{"compound": "(Ca, Nb)-codoped w-GaN with Ca on 8.33% and Nb on 4.17% of cation sites", "system": "stress-free, Ga42Ca4Nb2N48 SQS supercell, one configuration", "method": "r2SCAN+rVV10", "remark": "not checked against measurements", "a lattice parameter [angstrom]": 3.240, "unit-cell edge c [angstrom]": 5.221}
{"compound": "B1 PbSe", "system": "Cu(i)", "method": "DD-RSH-CAM", "distance between Cu and its nearest neighbor Se in the +1 charge state [angstrom]": 2.54}
{"compound": "one additional Cl atom incorporated in an amorphous Ta50C25N25 matrix", "system": "averaged over cells", "method": "r2SCAN on a learned potential's geometries", "remark": "a learned potential made the glass", "average site-to-site jump length along the minimum-barrier percolating pathway [angstrom]": 1.2}
{"compound": "NH2/OH/NH-terminated a-Si2N2O (1.7, 3.4 and 3.4 groups/nm², respectively)", "system": "etch step (*NH)2(*O)Si(OH) + H2O(g) + H2O(g) → (*NH)2Si(OH)2 + *OH + H2O(g) (H2O breaking the Si-O back bond, with a second H2O as the proton's relay), central Si with r(Si–O) = 1.62, 1.66 Å and r(Si–N) = 1.70, 1.73 Å before reaction, scissile bond 1.66 Å, A_cell = 1.18 nm²", "method": "HSE06-D3(BJ)//r2SCAN+rVV10", "remark": "not checked against measurements; one patch of a glass that a learned potential made; one site of one small amorphous model; the surface is metastable, as it has a lower form", "combined adsorption energy E_ads of both molecules in the pre-reaction complex (negative if favourable) [eV]": -1.41}
{"compound": "gas-phase dissociative ionization e⁻ + La(SiMe3)Cl2 → La(SiMe3)Cl⁺ (rearranged) + Cl + 2 e⁻", "method": "B2GP-PLYP-D3(BJ)//ωB97X-D3(BJ)", "remark": "not checked against measurements", "thermochemical threshold Eth(0 K) [eV]": 10.63}
{"compound": "RuAl", "space_group": "Pm-3m, no. 221", "system": "step kink (step edge ∥ [1-11]) on the (110) surface, unreconstructed vicinal (6 5 -2) surface, kink spacing 8.6 Å, terrace width 8.0 Å, kink with 0.5 extra Al atoms relative to bulk and terraces, Ru atom with 8 neighbours within 3.09 Å", "method": "PBEsol", "outward relaxation perpendicular to the vicinal surface relative to the bulk-terminated position [angstrom]": -0.17, "mean signed deviation of bond lengths from their bulk values [%]": -2.3, "εd − EF (occupied states only) [eV]": -1.79}
{"compound": "baddeleyite (ZrO2)", "system": "(Y(Zr)–v(O)) defect complex, charge +1, on the O site with 3 Zr at 2.05 to 2.16 Å, atom: Y with 6 O at 2.16 to 2.31 Å, part of the defect", "method": "HSE06 ΔSCF on r2SCAN geometries", "remark": "such values missed their lab check, which had only other elements", "Y 3d BE shift referenced to the yttrium-on-zirconium defect with charge -1 [eV]": 0.84}
{"compound": "amorphous 2:1:3 indium-gallium-zinc oxide", "system": "O atom (bonded to 2 In and 2 Zn; 2.93 Å from the defect) at two interstitial H from a split H2 (charge 0; as one H on metal and a hydroxyl; the metals nearest to either H are Zn at 1.7 Å, Zn at 1.8 Å, Zn at 2.2 Å, In at 2.6 Å and In at 2.8 Å)", "method": "r2SCAN", "remark": "not checked against measurements; a learned potential made the glass; with the core hole its sign may differ", "initial-state O 1s core-level binding energy shift relative to the O average in the defect-free film [eV]": -0.40, "initial-state O 1s core-level shift (CLS) from the same atom's binding energy in the pristine structure [eV]": -0.10}
{"compound": "amorphous In-Ga oxide (In:Ga = 2:1)", "system": "O atom (bonded to 2 In and 2 Ga; 3.01 Å from the defect) at interstitial H (charge -1; as a hydroxyl; nearest metals Ga at 2.4 Å, In at 2.5 Å, In at 2.7 Å, In at 2.7 Å and In at 2.8 Å)", "method": "LAK on r2SCAN geometries", "remark": "such values missed their lab check; a learned potential made the glass; metals trap two of the electrons, and in HSE06 such forms are almost never as stable as charge +1", "¹⁷O quadrupolar coupling constant C_Q [MHz]": 2.42}
{"compound": "interstitial oxygen near the interface between amorphous Al2O3 and the underlying amorphous InGaZn4O7", "system": "5.1 Å deep in the amorphous Al2O3 measured from interface #1, number of Al bonds 3 for charge 0 e and 3 for charge -2 e", "method": "HSE06", "remark": "one site in one model; the defect moves or rebonds away from this site; this method missed its lab check; includes rebonding", "ΔQ (0/-1) [amu^½ Å]": 17.5}
{"compound": "diffusion of the pair of substitutional Si and a vacancy on Al sites in bulk L12 Al3Sc", "method": "RPBE", "remark": "not checked against measurements", "migration energy [eV]": 0.99}
{"compound": "zinc-blende SiC", "system": "(B(Si)–B(Si)) defect complex, 3C polytype, charge -1, spin 1/2, about Cs symmetry, nucleus: C with 1 B at 1.79 Å and 3 Si at 1.88 Å, 2.72 Å from the atom with the most spin", "method": "r2SCAN on HSE06 geometries", "Voronoi spin population of the atom [electrons]": 0.069}
{"compound": "rutile GeO2", "system": "Mg(i), defects of charge +2 at 1 × 10²⁰ cm⁻³, no scattering by free electrons or holes", "method": "r2SCAN + T-matrix and Boltzmann transport", "remark": "this method missed its lab check on dopants that give free carriers; the defect's scattering is probably a little low", "defect contribution to the mean phonon scattering rate at 1.5 THz [ns⁻¹]": 3.5, "defect contribution to the mean phonon scattering rate at 2 THz [ns⁻¹]": 12, "defect contribution to the mean phonon scattering rate at 3 THz [ns⁻¹]": 84, "defect contribution to the mean phonon scattering rate at 4 THz [ns⁻¹]": 240, "defect contribution to the mean phonon scattering rate at 6 THz [ns⁻¹]": 150, "defect contribution to the mean phonon scattering rate at 8 THz [ns⁻¹]": 130}
{"compound": "complex between the products InBrCl2 and HCl of the gas-phase InCl3 + HBr protolysis", "system": "in the singlet electronic state", "method": "ωB97M-V//ωB97X-D3(BJ)", "remark": "not checked against measurements", "ΔH(298 K) relative to separated reactants [kJ mol⁻¹]": -48.8}
{"compound": "the gas-phase protolysis Nb((CH3)3CN)(N(CH3)2)3 + N2H4 → Nb((CH3)3CN)(N(CH3)2)2(NH2NH) + HN(CH3)2", "method": "PBE0-D3(BJ)//ωB97X-D3(BJ)", "remark": "the same calculation in ωB97M-V missed its lab check on transition metals' reaction enthalpies", "298 K reaction enthalpy [kJ mol⁻¹]": -20.7}
{"compound": "polar Pca2₁ phase of ZrO2 with 6.25 cat.% Ba and 12.5 cat.% Ta", "system": "zero external stress, single Zr26Ta4Ba2O64 SQS cell, concerted ferroelectric switching via tetragonal geometry", "method": "LDA", "remark": "not checked against measurements", "polarisation switching barrier [meV per formula unit]": 31.0, "reaction energy of polarization switching, E_final − E_initial, without dopant rearrangement [meV per formula unit]": -12.2, "Ps along c (ΔP/2) [μC/cm2]": 56.6}
{"compound": "bare Si0.5Ge0.5(100) slab with surface dimers buckled in a p(2 × 2) pattern", "system": "Cl atom (bonded to Al; one of 2 alike) of intact adsorbed AlCl3, adsorbed at a surface density of 0.82 × 10¹⁴ per cm²", "method": "HSE06 ΔSCF on r2SCAN+rVV10 geometries", "remark": "not checked against measurements; one random arrangement of the alloy", "Cl 2p3/2 binding energy shift relative to Cl bonded to Al in gas-phase AlCl3 [eV]": -2.58}
{"compound": "diamond cubic Si", "space_group": "Fd-3m", "system": "Se on Si's site next to interstitial Cl, net spin 0 μB at charge +1 and 1 μB at charge 0", "method": "HSE06", "remark": "it has rearranged away from the named sites; depends on the cell's size; such barriers missed their lab check, and real ones can be far lower", "Marcus electron-capture barrier, q = +1 [eV]": 0.03}
{"compound": "hydroxylated α-Al2O3(0001) surface with 15.3 bridging OH groups per nm²", "system": "band of the twist of CH2 bonded to two C (mixed with the wag of CH2 bonded to two C; C-C stretch of CH2 bonded to two C; the higher in wavenumber of 2 such; 2 modes per cell) at the reacting site after the step Ru(chd)(CO)3 → Ru(chd)(CO)2* + CO (chd = 1,3-cyclohexadiene), simulation cell of 1.4 nm²", "method": "PBEsol", "remark": "such values missed their lab check in r2SCAN+rVV10; the product may have lower forms", "mean harmonic wavenumber weighted by IR intensity [cm^-1]": 1231}
{"compound": "Ru(0001) + 1/4 ML O (hcp hollows, 2×2)", "system": "band of the Ru-F stretch of F bonded to Ru and W (mixed with the skeletal bend at W bonded to five F and O; 2 modes per cell) at the reacting site after the step WF6 → WF5* + F*, simulation cell of 1.0 nm²", "method": "rev-vdW-DF2", "remark": "the product may have lower forms", "avg. bond length (stretching bonds) [angstrom]": 2.233}
{"compound": "a shorted capacitor of polar (Pca21) Hf0.5Zr0.5O2 (001) on Ti-ended TiN(111) and under Pd(111)", "system": "8 cation planes thick, ordered alloy, rock-salt TiN and fcc Pd strained to fit the film, abrupt single-domain model, polarization counted from cubic fluorite", "method": "spin-polarized r2SCAN+rVV10 on geometries relaxed without spin", "remark": "not checked against measurements; the top electrode is strained by up to 5.4%", "energy difference between polarization states (up minus down) [J m⁻²]": -2.26}
{"compound": "monoclinic HfO2", "space_group": "P21/c, no. 14", "system": "(Al(Hf)–Nb(Hf)) defect complex, charge +1, spin 1/2, about C1 symmetry, nucleus: O with 3 Hf at 2.03 to 2.16 Å, 2.94 Å from the atom with the most spin", "method": "HSE06", "remark": "a lower, rearranged state exists", "isotropic hyperfine parameter a for ¹⁷O [MHz]": -3.40, "anisotropic part b of the ¹⁷O hyperfine interaction (A∥ = a_iso + 2b) [MHz]": -3.88, "quadrupolar coupling constant χ of oxygen-17 [MHz]": -0.97, "η": 0.58, "Voronoi spin population of the atom [electrons]": 0.021, "local s-channel spin population (PAW-sphere projection) [electrons]": 0.001}
{"compound": "an O vacancy near the interface of SiO2 on Si(111)", "system": "4.5 Å into the amorphous SiO2 from interface 1, at a site bonded to 2 Si", "method": "HSE06", "remark": "one site in one model; one charge is only metastable; this method missed its lab check; includes rebonding", "ΔQ (+2/0) [amu^½ Å]": 11.9}
{"compound": "bare Co(0001)", "system": "ordered monolayer of the thiol C18H38S (R-SH → RS* + ½ H2, R = octadecyl), 4.76 molecules per nm², 1 per cell", "method": "BEEF-vdW on rev-vdW-DF2 geometries", "remark": "this kind of calculation missed its lab check; such changes were mostly too negative", "work function shift ΔΦ on coating [eV]": -1.67}
{"compound": "NH3-facilitated splitting of the Si–N linkage of Si(NH2)2F-N(SiH3)2 (a molecular model of silicon nitride) by water in aqueous media", "system": "1 M etchant, 3 more waters treated explicitly, associative channel", "method": "ωB97M-V/SMD//B3LYP-D4", "remark": "this method missed its lab check", "electronic energy of the sixth intermediate relative to the separated reactants (adduct) [kJ/mol]": -58.4, "electronic energy of the seventh transition state relative to the separated reactants (H transfer) [kJ/mol]": -43.2, "electronic energy of the seventh intermediate relative to the separated reactants (adduct) [kJ/mol]": -67.1, "electronic energy of the eighth transition state relative to the separated reactants (Si-N breaks) [kJ/mol]": -63.0, "ΔE_elec of the product complex vs. separated reactants [kJ mol⁻¹]": -115.5}
{"compound": "amorphous CaMgSi2O6", "system": "one H2 molecule, at one cell's bottleneck, in a ring of 2 Ca, 1 Mg, 4 Si and 7 O atoms, centred 1.47 Å from the nearest atom of the undisturbed glass, closest contact H to O 1.75 Å, at the transition state", "method": "r2SCAN+rVV10", "remark": "a learned potential made the glass; bonds of the glass change", "highest harmonic vibrational wavenumber of the guest in the rigid glass [cm^-1]": 4180, "2nd highest harmonic frequency from the guest-only partial Hessian [cm^-1]": 1050, "guest harm. vib. freq. (3rd highest, glass fixed) [cm^-1]": 830, "rigid-host harmonic frequency ω of guest mode 4 (in descending order of frequency) [cm^-1]": 660, "rigid-host harmonic frequency ω of guest mode 5 (in descending order of frequency) [cm^-1]": 600}
{"compound": "amorphous In-Ga-Zn oxide (In:Ga:Zn = 10:1:1)", "system": "In atom (bonded to 5 O; to 6 O without the defect; 2.69 Å from the defect) at an O vacancy (charge 0; the missing O was bonded to 4 In; nearest metals In at 1.8 Å, In at 2.0 Å, In at 2.4 Å, In at 2.7 Å and In at 3.9 Å)", "method": "HSE06 on r2SCAN geometries", "remark": "such values missed their lab check, which had only other elements; a learned potential made the glass", "¹¹⁵In C_Q [MHz]": 236}
{"compound": "a-InZnO (In:Zn = 1:2)", "system": "O atom (bonded to 4 Zn; 3.07 Å from the defect) at interstitial H (charge +1; as a hydroxyl; nearest metals Zn at 2.4 Å, Zn at 2.5 Å, In at 2.7 Å, In at 2.7 Å and Zn at 3.0 Å)", "method": "HSE06 on r2SCAN geometries", "remark": "such values missed their lab check; a learned potential made the glass", "¹⁷O quadrupolar coupling constant C_Q [MHz]": -2.80}
{"compound": "second intermediate in the aqueous cleavage of the In-O bond of In(OH)2(H2O)-OZn(OH)(H2O)2 (a cluster model of an oxide of In, Ga, Zn or Sn, such as IGZO or ITO) by oxalic acid", "system": "3 further explicit waters, etchant at 1 mol/L, a path on which the metal first binds the new group; at this point: with the bond whole and a new group other than water on the metal", "method": "ωB97M-V/SMD//B3LYP-D4", "Wiberg bond index of the In–O bond to the leaving group": 0.42}
{"compound": "Ta2C", "space_group": "P-3m1, no. 164", "system": "ruthenium interstitial migration", "method": "PBEsol on r2SCAN geometries", "remark": "not checked against measurements", "migration energy in the (001) plane [eV]": 3.08, "upper bound on the migration barrier for three-dimensional diffusion [eV]": 3.66}
{"compound": "a single Hf adatom on Al(110)", "method": "r2SCAN+rVV10", "shortest distance to an Al atom at the transition state of the lowest-barrier hop [angstrom]": 2.60, "height above the topmost atom of the clean surface at the saddle point of the lowest-barrier hop [angstrom]": 1.97, "magnitude of the adatom's Hirshfeld spin moment at the transition state of the lowest-barrier hop [Bohr magnetons]": 0.87}
{"compound": "zinc-blende ZnS", "space_group": "F-43m, no. 216", "system": "Ni(Zn), spin state with total moment 2 μB for defect charge 0 and 1 μB for defect charge -1", "method": "HSE06", "remark": "such barriers missed their lab check, and real ones can be far lower", "electron capture barrier Eb (classical, CCD, initial charge state q = 0) [eV]": 0.70, "Marcus electron-capture barrier, q = 0 [eV]": 0.63}